hydroxylated α-Al2O3(0001), with 5.1 terminal OH and 5.1 bridging OH per nm², recoil ejection of Al(OH) from the surface, single trajectory, recoil energy 14.98 eV, whole Al(OH) group kicked along the outward surface normal, 3 Al–O bonds to the surface, group's Al atom 2.31 Å below the topmost atom, 1.37 nm² cell, 0 K by r2SCAN molecular dynamics => largest force drawing Al(OH) back toward the surface 8.20 eV/Å, height gain of the Al(OH) at peak restoring force 1.01 angstrom, Al(OH) exit angle relative to the normal as it clears the surface 17 deg, parallel kinetic energy E∥ of Al(OH) on clearing the surface 0.06 eV, kinetic energy of Al(OH) in its center-of-mass frame as it clears the surface 0.14 eV, kinetic energy in the slab upon escape of the Al(OH) species 2.10 eV